With DFT (r2SCAN), we obtain for YTi2Mn3 in P4/mmm (on the lattice of YTi2Ru3) (remark: doubtful; without LO-TO splitting) a top zone-centre optical mode of 249 cm-1. Calculations on V2Rh3Ir3 in P-6m2 with DFT (PBEsol) (remark: without LO-TO splitting) yield a top zone-centre optical mode of 262 cm-1. Calculations on intermetallic CaCu2Sn2 in C2/m (-0.5% [001] uniaxial strain) with hybrid DFT (HSE06) (remark: without LO-TO splitting) yield a top zone-centre optical mode of 216 cm-1. With DFT (PBEsol), we obtain for intermetallic Ir3Ga2Al in P4/mmm (remark: without LO-TO splitting) a top zone-centre optical mode of 378 cm-1. Calculations on CaMgK2I6 (calcium magnesium potassium iodide) in Pm with rVV10 (remark: without LO-TO splitting) yield a top zone-centre optical mode of 222 cm-1. With rev-vdW-DF2, we obtain for LuGeTe3 in P-31m (remark: without LO-TO splitting) a top zone-centre optical mode of 272 cm-1. With N12, we obtain for HgCdSeTe in Pm (+1.6% [001] uniaxial strain) (remark: without LO-TO splitting) a top zone-centre optical mode of 161 cm-1. With hybrid DFT (HSE06), we obtain for intermetallic Ta3Mg in P4/mmm (remark: without LO-TO splitting) a top zone-centre optical mode of 279 cm-1.